{"compound": "tetragonal Ni5PtAl2", "space_group": "I4/mmm, #139", "method": "PET-OMat-S (machine-learned potential)", "formation enthalpy [eV/atom]": -0.49}
{"compound": "(110) tetragonal V5MnFe4 surface", "space_group": "P4/mmm, #123", "system": "slab thickness = 6.0 Å", "method": "r²SCAN", "remark": "doubtful", "surface energy σ [J/m^2]": 2.36}